DFT results

With CHGNet 0.3.0 (machine-learned potential), we obtain for hexagonal GaN (gallium nitride) (P63/mmc) a total energy per atom referenced to the wurtzite (B4) structure of 447.6 meV per atom.

With rSCAN, we obtain for layered hexagonal aluminum nitride (P63/mmc) a total energy per atom referenced to the wurtzite (B4) structure of 116.8 meV per atom.